Computed values

Crystal & Space group & Theory & Remark & B/G ratio & Compressional wave velocity [km s⁻¹] & Transverse elastic wave velocity v$_t$ [km s⁻¹] & Mean sound velocity v$_m$ [km s⁻¹] & Debye temp. [K] & Glass limit of κ$_{lat}$ [W/mK] \\
\hline
La$_2$Ru$_2$GaSn & Cm, monoclinic & DFT-r2SCAN & metallic, and in good metals electrons carry most of the heat & 2.05 & 3.86 & 2.10 & 2.34 & 245 & 0.56 \\